Calculations on Fe$_2$ZnGa (space group #139) with SCAN+rVV10 yield a net magnetic moment of 0.00 μB per atom.
With PBEsol, we obtain for AgInSTe (space group #160) a density of states within about 0.2 eV of the Fermi level of 0.322 states/eV per atom, a shear modulus (Hill average) of 8.83 GPa, a Young's modulus (Hill average) of 25.05 GPa, an elastic constant C11 of 63.70 GPa, an elastic constant C12 of 49.01 GPa and an elastic constant C13 of 40.24 GPa.
With rev-vdW-DF2, we obtain for NbMo$_3$Se$_6$Te$_2$ (space group #156) (biaxially strained by -1.6% in the (0001) plane) an energy relative to the unstrained cell of 6.981 meV/atom and a mean in-plane stress, positive in tension of -3.156 GPa.
Calculations on ZnAl$_2$SnO$_6$ (space group #146) (R3 chemical order, 100% hetero-pairs) with rigid-ion Morse (force field) yield a volume of 9.7 Å³ per atom.